Simulation summary

- V$_3$O$_2$N (P4/mmm): PBE average volume per atom 10 Å3/atom